DFT results

Within Boltzmann equation in the hybrid HSE06, VFeO4 [#63] (temperature: 300) is found to have a mean relative phonon linewidth at 300 K (HSE06) of 2.3 % and a HSE06 coherence fraction κ_C/(κ_P + κ_C) at 300 K of 4.79 %. Within Boltzmann equation in the hybrid HSE06, LaAgTiO4 [P4/nmm] is found to have a mean relative phonon linewidth at 300 K (HSE06) of 22.1 %.